trigonal InNi2PdSb (P3m1, no. 156), In_Pd⁰, 30-atom simulation cell
functional: DFT-HSE06
density of states within about 0.4 eV of the Fermi level: 0.371 states/eV per atom

orthorhombic SnGaAg2Sr (Imm2, no. 44), (010) slab, d_slab = 9.0 Å
functional: DFT-r2SCAN
surface energy: 0.81 J/m²

hexagonal SnNb4C2S (P-6m2, no. 187)
functional: DFT-r2SCAN
lattice constant a: 3.299 Å
lattice constant c: 12.64 Å
density: 7.618 g/cm³
mean distance to the nearest neighbour: 2.350 Å
shortest distance between two atoms: 2.188 Å

tetragonal BiPt9Sc2 (P4/mmm, no. 123), Pd_Pt (site 3 of 4), 1 of 18 replaced
functional: HISS
density of states within about 0.4 eV of the Fermi level: 0.370 states/eV per atom

rhombohedral Al2Co3Mo3 (R32, no. 155), Zn_Al, 1 of 8 replaced
functional: MACE-MPA-0 (machine-learned potential)
substitution energy: 0.86 eV

roterbärite (BiPdCuSe3), (010) slab, d_slab = 7.9 Å
functional: rMS-RPBEl
computed smallest direct gap: 0.418 eV

trigonal NbTa2B6 (P-31m, no. 162), Pb_Ta, 1 of 6 replaced
functional: DFT (LDA)
density of states within about 0.4 eV of the Fermi level: 0.344 states/eV per atom

Nb3Te (Pm-3n), Y substituting for Nb, 1 in 24
functional: vdW-DF-cx
density of states within about 0.4 eV of the Fermi level: 0.545 states/eV per atom